When the recoil ejection of H from the surface of Si(111), with one OH on each top Si atom (5.394 eV primary knock-on atom H, 0.01 Å deeper than the outermost atom, 1 H–O bond to the slab, directed along the normal toward vacuum, 1.15 nm² cell, 0 K, one simulation) is calculated with r2SCAN molecular dynamics, the ΔE<sub>pot</sub> at 1.76 fs is 1.61 eV, the ΔE<sub>pot</sub> at 4.14 fs is 3.73 eV, the ΔE<sub>pot</sub> at 9.08 fs is 4.53 eV and the ΔE<sub>pot</sub> at 16.5 fs is 4.23 eV.
We ran ωB97M-V//ωB97X-D3(BJ) on gaseous RuI4 (name: ruthenium tetraiodide) (remark: a ground state's spin is unsure) and found that its energy of the relaxed anion relative to the anion at the neutral geometry is -0.70 eV.
We ran ωB97M-V//ωB97X-D3(BJ) on the gas-phase dissociative ionization e⁻ + WPhF5 → WPhF4⁺ + F + 2 e⁻ (remark: not checked against measurements) and found that its 0 K thermochemical threshold energy is 11.99 eV.
When an O atom (bonded to 1 Ga and 2 Zn; 3.67 Å from the defect) at an O vacancy (charge 0; the missing O was bonded to 2 In and 2 Zn; nearest metals Zn at 1.7 Å, Zn at 1.8 Å, In at 2.4 Å, In at 2.7 Å and Zn at 2.7 Å) in amorphous mixed oxide of indium, gallium and zinc in the atomic proportions 5:1:3 is calculated with HSE06 on r2SCAN geometries (remark: such values missed their lab check; a learned potential made the glass), the ¹⁷O quadrupole coupling C_Q (eQV_zz/h) is 4.52 MHz.
We ran RPBE//rev-vdW-DF2 on cyclo[CCHCHCHCH] adsorbed on Ni/Si-terminated NiSi(111) precovered with 13.0 Si per nm² (simulation cell of 1.16 nm² in the surface plane) (remark: the same calculation in rev-vdW-DF2 missed its lab check on clean surfaces) and found that its ΔE<sub>f</sub> [CH<sub>4</sub>(g)/H<sub>2</sub>(g) reference] is 6.92 eV and its adsorption energy penalty vs. the clean surface (positive = weaker binding) is 0.32 eV.
When the reaction Al(EtCp)(CH3)* → Al(EtCp)* + CH3* on Al/Ir-terminated IrAl(110) is calculated with optB88-vdW//rev-vdW-DF2 (remark: this method puts whole depositions too far uphill), the ΔE<sub>rxn</sub> (species adsorbed separately) is 0.21 eV.
We ran transition-state theory on r2SCAN+rVV10 on the reaction NH3(g) → NH2* + H* (dissociative adsorption) at neighbouring atoms of two dimers in one row (bare Ge and bare Ge) on clean germanium (001) surface with a 2×1 reconstruction (2.56 nm² slab cell) (remark: this method missed its lab check on barriers) and found that its log10 of the reaction rate per free site in s⁻¹ from the gas at 1 Torr and 300 °C is 1.9, its log10 of the reaction rate per free site in s⁻¹ from the gas at 1 Torr and 400 °C is 1.9, its log10 of the reaction rate per free site in s⁻¹ from the gas at 1 Torr and 500 °C is 1.9, its base-10 logarithm of the rate constant (s⁻¹) at 300 °C, with the adsorbed state as the initial state is 2.4, its base-10 logarithm of the rate constant (s⁻¹) at 400 °C, with the adsorbed state as the initial state is 3.8 and its base-10 logarithm of the rate constant (s⁻¹) at 500 °C, with the adsorbed state as the initial state is 4.9.
When a N interstitial paired with an O interstitial in 4H-SiC (4H polytype, charge +1, Cs symmetry, local vibrational mode: the 3rd highest of 5 found about its light atoms, shared by the defect's N and O) is calculated with PBEsol at r2SCAN's lattice, the harmonic vibrational wavenumber is 1014 cm^-1.